Calculated properties

anatase titanium dioxide (space group I4_1/amd), Cr_Ti, charge +1, spin 1/2, about Cs symmetry, nucleus: Cr with 6 O at 1.63 to 2.07 Å, part of the defect and with the most spin
functional: HSE06
remark: not checked against measurements
CQ(⁵³Cr): -12.9 MHz
EFG asymmetry parameter η: 0.18

c-silicon, Sn_Si-Cr_i associate, charge +1, spin 5/2, about C2v symmetry, nucleus: Cr with 9 Si at 2.48 to 2.78 Å and 1 Sn at 2.84 Å, part of the defect and with the most spin
functional: PBEsol on HSE06 geometries
remark: not checked against measurements
CQ(⁵³Cr): 0.57 MHz

zinc-blende gallium arsenide, Cr_Ga, charge -1, spin 2, about Cs symmetry, nucleus: Cr with 4 As at 2.48 to 2.51 Å, part of the defect and with the most spin
functional: HSE06
remark: not checked against measurements; rough, as it's sensitive to the k-mesh
CQ(⁵³Cr): 21.9 MHz
EFG asymmetry parameter η: 0.69